Formula, Symmetry, Case, Functional, Result
beta-quartz silicon(IV) oxide, -, +2.4% uniaxial deformation along [0001], non-SCC DFTB (tight binding), energy difference ΔE with respect to the unstrained lattice 2.329 meV atom⁻¹; σ_uniaxial (tensile > 0) 2.464 GPa
VWMoMn, P42/mmc, -0.5% uniaxial strain along [001], MACE-MPA-0 (machine-learned potential), energy difference ΔE with respect to the unstrained lattice 0.386 meV atom⁻¹; σ_uniaxial (tensile > 0) -1.726 GPa
Al₆Eu₂CaGe₆, "P3̄1m, trigonal", -4.5% biaxial strain parallel to (0001), MACE-MPA-0 (machine-learned potential), "energy difference ΔE with respect to the unstrained lattice 28.64 meV atom⁻¹; average in-plane normal stress (+ tensile, − compressive) -4.951 GPa"
SnNi₆Ca₂C, "R3̄m, rhombohedral", +1.2% biaxial strain parallel to (0001), r²SCAN, "energy difference ΔE with respect to the unstrained lattice 2.212 meV atom⁻¹; average in-plane normal stress (+ tensile, − compressive) 1.827 GPa"